First-principles data

With HSE06+D3, we obtain for a nanosheet of PdSnS4 (space group P2/m) (layer number N = 1) a ⟨dNN⟩ of 2.411 Å, a vertical distance between the top and bottom atoms of 2.799 Å, a length of lattice vector a of 3.574 Å and a b-axis length of 6.145 Å.